Simulation summary

crystal & space group & case & method & remark & substitution energy [eV] \\
\hline
rock-salt ZrC & Fm-3m & Hf substituting for Zr, 1 in 16 & LDA & doubtful: it includes the strain energy of another functional's geometry & -0.13 \\
BaNb3O6 & R3m & Ta substituting for Nb, sublattice concentration 1/9 & vdW-DF-cx & doubtful: it includes the strain energy of another functional's geometry & -0.07 \\
rock-salt LiBr & Fm-3m & S substituting for Br, 1 in 16 & AM05 & - & 2.98 \\
CoNiSi4 & Pmmn & Cu substituting for Co, sublattice concentration 1/4 & PET-OMat-S (machine-learned potential) & - & 1.90 \\
Pd2Te2SeS & Pm & I substituting for Se, sublattice concentration 1/4 & MACE-MPA-0 (machine-learned potential) & - & 0.29 \\
CaNiH3 & R-3m & Mg substituting for Ca, sublattice concentration 1/7 & PBEsol & - & 1.52 \\
Pb5SnSe6 & P2/m & In substituting for Pb (site 3 of 3), sublattice concentration 1/10 & LDA & - & 0.32 \\
B1 GeC & - & B substituting for C, sublattice concentration 1/16 & SevenNet-l3i5 (machine-learned potential) & - & -0.73 \\
Rb & Im-3m & K substituting for Rb, 1 in 32 & r2SCAN & - & 0.02 \\
TaMoS2Te2 & P-6m2 & Sb substituting for Mo, sublattice concentration 1/4 & PET-MAD-S 1.6 (machine-learned potential) & doubtful: it includes the strain energy of another functional's geometry & 3.77 \\
Pb4Sn3S2Se5 & C2 & Al substituting for Sn (next to 6 Se), sublattice concentration 1/6 & PBEsol & doubtful & 0.12 \\
WTaS3Se & P3m1 & As substituting for Se, sublattice concentration 1/4 & LDA & doubtful: it includes the strain energy of another functional's geometry & 1.58 \\
GaAl4As5 & R3m & S substituting for As (site 2 of 5), sublattice concentration 1/15 & PBEsol & - & 0.13 \\
BiSbTe3 & - & Cd substituting for Sb in a sheet, sublattice concentration 1/4 & MACE-MPA-0 (machine-learned potential) & - & -0.10 \\
bcc W & - & substitutional Fe impurity, sublattice concentration 1/32 & PBEsol & - & 0.78 \\
SiGe & P3m1 & S substituting for Ge (site 1 of 3), sublattice concentration 1/12 & PBEsol & doubtful & 0.92 \\
beta-NaFeO2-type MgSiN2 & - & Ga substituting for Si, sublattice concentration 1/8 & RPBE & doubtful: it includes the strain energy of another functional's geometry & 3.95 \\
LiSb & P4/mmm & Ga substituting for Li, sublattice concentration 1/16 & r2SCAN & - & 1.74 \\
CdHgSTe & R3m & I substituting for S, sublattice concentration 1/7 & PBEsol & doubtful & -0.11 \\
MoN & P63/mmc & S substituting for N, sublattice concentration 1/16 & r2SCAN & - & 2.01 \\
GeSi7 & R3m & Al substituting for Ge, sublattice concentration 1/4 & SCAN & doubtful: it includes the strain energy of another functional's geometry & 0.88 \\
ζ′-Au5Sn & - & Sb substituting for Sn, sublattice concentration 1/4 & r2SCAN & doubtful & 0.37 \\
Ba2TaSnO6 & P4/mmm & Sb substituting for Sn, 1 in 4 & LDA & doubtful: it includes the strain energy of another functional's geometry & 1.38 \\
LuSc2N3 & C2/m & Sn substituting for Lu, sublattice concentration 1/5 & SevenNet-l3i5+D3(BJ) (machine-learned potential) & - & 4.23 \\